{"formula": "ZnICl", "sg": "P31", "xc": "r2SCAN+rVV10", "density [g/cm³]": 4.06, "energy above competing phases [meV/atom]": 42, "cohesive energy [eV/atom]": 2.49}
{"formula": "tetragonal MnNiAl2", "sg": "P4/mmm, tetragonal", "xc": "phonons alone in PBEsol, with the spins held in order, at 300 K", "phonon-limited resistivity at 300 K [μΩ cm]": 8.72, "phonon-limited mean free path of electrons at 300 K [nm]": 20.0}
{"formula": "monoclinic K4Zr3Se14", "sg": "C2/c, monoclinic", "case": "window: 50 80", "xc": "r2SCAN+rVV10", "strongest infrared line between 50 and 80 cm⁻¹ [cm⁻¹]": 60, "strength of the strongest infrared line between 50 and 80 cm⁻¹ [km/mol per formula unit]": 84, "strength per volume of all the infrared lines between 50 and 80 cm⁻¹ [km/mol per Å³]": 0.36, "share of the strongest infrared line between 50 and 80 cm⁻¹ in the strength of all [%]": 3, "highest vibration at Γ, without the longitudinal shift [cm⁻¹]": 282}
{"formula": "MgSi2B12", "sg": "Pnma", "xc": "an optimally tuned hybrid", "computed band gap [eV]": 2.81}